Computed values

| Crystal | Space group | Case | Functional | Result |
|---|---|---|---|---|
| Cd6S5Se | R3m | at 2 GPa | r²SCAN | relative volume change -3.086 % |
| Ti7HfO16 | No. 1 | -2% [001] uniaxial strain | GGA-PBEsol | volume 10.9 A^3/atom |